DFT results

amorphous InGaZnO4 of low density (5.53 g/cm³), O atom (bonded to 2 In and 1 Zn; 3.43 Å from the defect) at an O vacancy (charge 0; the missing O was bonded to 1 In, 2 Ga and 1 Zn; nearest metals Zn at 1.5 Å, Ga at 1.7 Å, Ga at 2.3 Å, In at 2.4 Å and Ga at 3.7 Å) | r²SCAN (remark: not checked against measurements; a learned potential made the glass; with the core hole its sign may differ) | initial-state O 1s core-level binding energy shift relative to the O average in the defect-free film: -0.34 eV | initial-state O 1s core-level shift (CLS) from the same atom's binding energy in the pristine structure: 0.16 eV
amorphous SiO2 with 4.1 OH/nm², reaction O-H* + (O)2Si(OEt)2* → (O)3Si(OEt)* + EtOH (later ligand exchange; following O-H* + Si(OEt)4 → O-Si(OEt)3* + EtOH and then O-H* + O-Si(OEt)3* → (O)2Si(OEt)2* + EtOH; the grafted Si is bonded to two O of the surface), periodic surface cell, 1.45 nm² | HSE06-D3(BJ)//r2SCAN+rVV10 (remark: not checked against measurements; one patch of a glass that a learned potential made) | reaction energy including product desorption, at the best site found: 1.59 eV